First-principles data

| crystal | system | functional | remark | ΔE$_{seg}$ from the slab center, negative if favorable [eV per Ta] |
|---|---|---|---|---|
| substrate-free Hf$_{0.5}$Zr$_{0.5}$O$_2$ film 6 cation layers thick, cut parallel to the ($\bar{1}$11) plane of the monoclinic P21/c crystal | Hf and Zr in alternate planes, bare, doped with 1 Ta for Hf and 1 N for O per 44 Å² cell, dopants in the outermost cation layer | LDA on r²SCAN+rVV10 geometries | the same calculation in r2SCAN+rVV10 missed its lab check | -0.431 |
| a free-standing (001) film of 6 cation layers cut from monoclinic (P21/c) HfO2 | 2×1 cell, bare, doped with 1 Ta for Hf and 1 N for O per 53 Å² cell, dopants in the second cation layer | LDA on r²SCAN+rVV10 geometries | the same calculation in r2SCAN+rVV10 missed its lab check | -0.102 |